gas-phase dissociation MoCl4(NEt2)⁻ → MoCl4 + NEt2⁻ by ωB97M-V//ωB97X-D3(BJ) (remark: not checked against measurements) => E$_{diss}$ at 0 K 4.79 eV
gas-phase dissociation IrCp(PF3)⁻ → Ir(PF3)⁻ + Cp by ωB97M-V//ωB97X-D3(BJ) (remark: not checked against measurements; a ground state's spin is unsure) => E$_{diss}$ at 0 K 4.06 eV
fragmentation pathway [RhCl(OH)]⁺ → Rh(OH) + [Cl]⁺ (gas phase) by ωB97M-V//ωB97X-D3(BJ) (remark: not checked against measurements) => E$_{diss}$ at 0 K 6.62 eV
gas-phase dissociation InMe(iBu)⁺ → In(iBu)⁺ + CH3 by ωB97M-V//ωB97X-D3(BJ) (remark: not checked against measurements) => E$_{diss}$ at 0 K 2.46 eV
gas-phase dissociation SbH2(tBu)⁻ → SbH(tBu) + H⁻ by ωB97M-V//ωB97X-D3(BJ) (remark: not checked against measurements; the ion is at best metastable) => E$_{diss}$ at 0 K 1.47 eV
the gas-phase dissociation SiF3(OAc)⁻ → SiF3 + OAc⁻ by ωB97M-V//ωB97X-D3(BJ) (remark: not checked against measurements) => E$_{diss}$ at 0 K 2.60 eV
I atom loss from the rearranged gas-phase CH$_2$BrI⁺ ion to give CH$_2$Br⁺ by ωB97M-V//ωB97X-D3(BJ) (remark: not checked against measurements) => E$_{diss}$ at 0 K 1.17 eV
bond cleavage in isolated RhH(OAc)$_2$⁻ giving RhH(OAc)⁻ + OAc by ωB97M-V//ωB97X-D3(BJ) (remark: not checked against measurements) => E$_{diss}$ at 0 K 4.00 eV
the gas-phase dissociation GeCl3(OSiH3)⁺ → GeCl3⁺ + SiH3O by ωB97M-V//ωB97X-D3(BJ) (remark: not checked against measurements; the ion is at best metastable) => E$_{diss}$ at 0 K 2.26 eV
the gas-phase dissociation SnCl4(PH3)⁻ → SnCl3(PH3) + Cl⁻ by ωB97M-V//ωB97X-D3(BJ) (remark: not checked against measurements) => E$_{diss}$ at 0 K 2.35 eV
dissociation of YCl⁺ into Y and Cl⁺ in the gas phase by ωB97M-V//ωB97X-D3(BJ) (remark: not checked against measurements; an atom's spin-orbit lowering may be too small) => E$_{diss}$ at 0 K 11.60 eV
gas-phase dissociation EtCOOH⁺ → CH3CH2CO2 + H⁺, parent molecule: propionic acid by ωB97M-V//ωB97X-D3(BJ) (remark: not checked against measurements) => E$_{diss}$ at 0 K 7.89 eV
fragmentation of gaseous GeCl(OH)$_2$⁺ to Ge(OH)$_2$⁺ and a neutral Cl atom by ωB97M-V//ωB97X-D3(BJ) (remark: not checked against measurements) => E$_{diss}$ at 0 K 3.52 eV
gas-phase dissociation LaCp3⁺ → LaCp2⁺ + Cp by ωB97M-V//ωB97X-D3(BJ) (remark: not checked against measurements) => E$_{diss}$ at 0 K 1.42 eV
gas-phase dissociation MoPhF5⁻ → MoPhF4⁻ + F by ωB97M-V//ωB97X-D3(BJ) (remark: not checked against measurements) => E$_{diss}$ at 0 K 3.91 eV
the gas-phase dissociation VOBr3⁺ → VBr3⁺ + O by ωB97M-V//ωB97X-D3(BJ) (remark: not checked against measurements; unsure, as CCSD(T) disagrees) => E$_{diss}$ at 0 K 3.73 eV
gas-phase dissociation La(iPrCp)2⁺ (rearranged) → La(iPrCp) + iPrCp⁺ (rearranged) by ωB97M-V//ωB97X-D3(BJ) (remark: not checked against measurements; a ground state's spin is unsure; spin-contaminated) => E$_{diss}$ at 0 K 7.29 eV
Mo(C$_6$H$_6$)(CO)$_3$⁺ → Mo(C$_6$H$_6$)(CO)$_2$⁺ + CO (gas phase) by ωB97M-V//ωB97X-D3(BJ) (remark: not checked against measurements; far from the other functionals) => E$_{diss}$ at 0 K 1.71 eV
gas-phase dissociation SnMe3(NMe2)⁻ → SnMe3⁻ + NMe2 by ωB97M-V//ωB97X-D3(BJ) (remark: not checked against measurements; the ion is at best metastable) => E$_{diss}$ at 0 K 0.66 eV
fragmentation pathway [C$_6$F$_{14}$]⁺ → CF$_3$CF$_2$CF$_2$CF$_2$CF$_2$CF$_2$ + [F]⁺ (gas phase), parent molecule: perfluorohexane by ωB97M-V//ωB97X-D3(BJ) (remark: not checked against measurements) => E$_{diss}$ at 0 K 11.05 eV
gas-phase dissociation of the loosely bound AlH$_3$(AsH$_3$)⁻ complex into AlH$_2$(AsH$_3$)⁻ and H by ωB97M-V//ωB97X-D3(BJ) (remark: not checked against measurements) => E$_{diss}$ at 0 K 3.28 eV
gas-phase dissociation RhMe(CO)⁺ → RhMe + CO⁺ by ωB97M-V//ωB97X-D3(BJ) (remark: not checked against measurements; a ground state's spin is unsure) => E$_{diss}$ at 0 K 8.39 eV
gas-phase dissociation Mn(allyl)2⁻ → Mn(allyl)⁻ + allyl by ωB97M-V//ωB97X-D3(BJ) (remark: not checked against measurements; a ground state's spin is unsure) => E$_{diss}$ at 0 K 2.03 eV
gas-phase dissociation PdMe2⁻ → PdMe + CH3⁻ by ωB97M-V//ωB97X-D3(BJ) (remark: not checked against measurements) => E$_{diss}$ at 0 K 2.84 eV
Br atom loss from the rearranged gas-phase CClBr$_2$I⁺ ion to give CClBrI⁺ by ωB97M-V//ωB97X-D3(BJ) (remark: not checked against measurements; the ion is at best metastable) => E$_{diss}$ at 0 K 0.38 eV
Cl⁻ + WF$_2$Cl dissociation channel of isolated WF$_2$Cl$_2$⁻ by ωB97M-V//ωB97X-D3(BJ) (remark: not checked against measurements) => E$_{diss}$ at 0 K 2.76 eV
gas-phase dissociation GaBr3(SMe2)⁺ → GaBr2(SMe2) + Br⁺ by ωB97M-V//ωB97X-D3(BJ) (remark: not checked against measurements) => E$_{diss}$ at 0 K 6.07 eV
the gas-phase dissociation ZnEt(SMe)⁻ → ZnEt + SMe⁻ by ωB97M-V//ωB97X-D3(BJ) (remark: not checked against measurements) => E$_{diss}$ at 0 K 1.54 eV
the gas-phase dissociation BHMeCl⁺ → BMeCl⁺ + H by ωB97M-V//ωB97X-D3(BJ) (remark: not checked against measurements) => E$_{diss}$ at 0 K 0.36 eV
the gas-phase dissociation Si(tBu)F2⁺ → Si(tBu)F⁺ + F by ωB97M-V//ωB97X-D3(BJ) (remark: not checked against measurements) => E$_{diss}$ at 0 K 5.92 eV
gas-phase dissociation CF2ICF2I⁻ (in loosely held pieces) → CF2I⁻ + CF2I, parent molecule: tetrafluoro-1,2-diiodoethane by ωB97M-V//ωB97X-D3(BJ) (remark: not checked against measurements) => E$_{diss}$ at 0 K 3.14 eV
gas-phase dissociation ZnEt(nPr)⁺ → ZnEt⁺ + nPr by ωB97M-V//ωB97X-D3(BJ) (remark: not checked against measurements) => E$_{diss}$ at 0 K 1.71 eV